DFT (PBEsol) predicts that cotunnite (PbCl2) (space group Pnma) (+3.6% biaxial strain in the (010) plane) (remark: doubtful) has a hole conductivity effective mass (directional harmonic mean) of 2.105 mₑ. DFT (PBE) gives rhombohedral Tl$_{3}$AsS$_{3}$ (space group R3m, rhombohedral) (+4.5% shear strain between [0001] and [11-20]) a hole conductivity effective mass (directional harmonic mean) of 0.377 mₑ. WC predicts that monoclinic HfTi$_{3}$O$_{8}$ (space group Cm, monoclinic) (-3.6% biaxial strain in the (001) plane, other dimensions held) has a hole conductivity effective mass (directional harmonic mean) of 2.586 mₑ. DFT (r2SCAN) gives monoclinic K$_{2}$SbNbO$_{6}$ (space group Pm, monoclinic) (+3% shear strain between [100] and [010]) (remark: doubtful) a hole conductivity effective mass (directional harmonic mean) of 1.269 mₑ. PBE+D3(BJ) gives tetragonal LuScO$_{2}$Br$_{2}$ (space group P4mm, tetragonal) (remark: doubtful) a hole conductivity effective mass (directional harmonic mean) of 0.784 mₑ. DFT (PBEsol) predicts that trigonal MgZn$_{2}$Te$_{3}$ (space group P3m1, trigonal) has a hole conductivity effective mass (directional harmonic mean) of 0.263 mₑ. DFT (PBEsol) gives monoclinic HfZrTiSiO$_{8}$ (space group P2, monoclinic) (+2% biaxial strain in the (100) plane) (remark: doubtful) a hole conductivity effective mass (directional harmonic mean) of 3.227 mₑ. DFT (PBEsol) predicts that tetragonal Al$_{2}$AsSb (space group P$\bar{4}$m2, tetragonal) has a hole conductivity effective mass (directional harmonic mean) of 0.185 mₑ, a G$_{VRH}$ of 33.58 GPa, a VRH Young's modulus of 85.30 GPa, an elastic modulus C$_{11}$ of 113.1 GPa and an elastic modulus C$_{12}$ of 26.15 GPa. PBE+D3(BJ) gives zinc-blende MgTe a hole conductivity effective mass (directional harmonic mean) of 0.384 mₑ. WC predicts that rhombohedral BaTiO$_{3}$ (+0.8% biaxial strain in the (10-10) plane) (remark: doubtful) has a hole conductivity effective mass (directional harmonic mean) of 1.181 mₑ. DFT (PBE) gives Al2Ge2O7 (space group C2/c) (remark: doubtful) a hole conductivity effective mass (directional harmonic mean) of 4.270 mₑ. DFT (r2SCAN) gives trigonal Bi$_{5}$AsSe$_{4}$Te$_{5}$ (space group P3m1, trigonal) (remark: doubtful: the gap is so narrow that the bands may be inverted) a hole conductivity effective mass (directional harmonic mean) of 0.269 mₑ. DFT-LDA predicts that Li2TaNbO6 (space group R-3) (-3.6% uniaxial strain along [0001]) (remark: doubtful) has a hole conductivity effective mass (directional harmonic mean) of 0.808 mₑ. DFT (PBEsol) predicts that orthorhombic CsLuZr$_{2}$O$_{6}$ (space group Amm2, orthorhombic) (at 1.5 GPa) has a hole conductivity effective mass (directional harmonic mean) of 1.730 mₑ. DFT (PBE) gives tetragonal Li$_{2}$TiSiO$_{5}$ (space group P4/nmm, tetragonal) (-0.75% biaxial strain in the (001) plane) a hole conductivity effective mass (directional harmonic mean) of 1.587 mₑ, a total energy per atom referenced to zero strain of 0.788 meV per atom and a mean in-plane normal stress in the tension-positive convention of -1.624 GPa. DFT (PBEsol) gives rhombohedral Ge$_{3}$Si$_{3}$N$_{8}$ (space group R3, rhombohedral) (-1.5% uniaxial strain along [0001]) a hole conductivity effective mass (directional harmonic mean) of 1.351 mₑ, a total energy per atom referenced to zero strain of 3.262 meV per atom and a uniaxial tensile stress (negative in compression) of -6.532 GPa. DFT-LDA gives GaAl2N3 (space group P3m1) (-1% biaxial strain in the (0001) plane) a hole conductivity effective mass (directional harmonic mean) of 0.683 mₑ. DFT (PBE) predicts that orthorhombic Mg$_{3}$Ti$_{2}$O$_{7}$ (space group Cmc2$_{1}$, orthorhombic) (+1.2% biaxial strain in the (001) plane) has a hole conductivity effective mass (directional harmonic mean) of 1.047 mₑ. DFT-LDA gives monoclinic CdMg$_{5}$Te$_{6}$ (space group C2, monoclinic) (-1% uniaxial strain along [010]) a hole conductivity effective mass (directional harmonic mean) of 0.416 mₑ, a total energy per atom referenced to zero strain of 0.523 meV per atom and a uniaxial tensile stress (negative in compression) of -0.657 GPa. DFT (PBE) gives rhombohedral Y$_{4}$CdAs$_{4}$S (space group R3m, rhombohedral) (+2% uniaxial strain along [0001]) a hole conductivity effective mass (directional harmonic mean) of 1.762 mₑ, a total energy per atom referenced to zero strain of 1.535 meV per atom and a uniaxial tensile stress (negative in compression) of 0.809 GPa. DFT (PBE) gives trigonal Y$_{6}$GaAlN$_{8}$ (space group P3m1, trigonal) a hole conductivity effective mass (directional harmonic mean) of 0.491 mₑ. rev-vdW-DF2 predicts that tetragonal SbScO$_{3}$ (space group P4mm, tetragonal) has a hole conductivity effective mass (directional harmonic mean) of 0.575 mₑ. PBEsol+D3(BJ) predicts that B1 SrS has a hole conductivity effective mass (directional harmonic mean) of 0.486 mₑ. DFT (PBEsol) gives monoclinic SrCaMg$_{4}$Bi$_{4}$ (space group P2/m, monoclinic) a hole conductivity effective mass (directional harmonic mean) of 0.087 mₑ.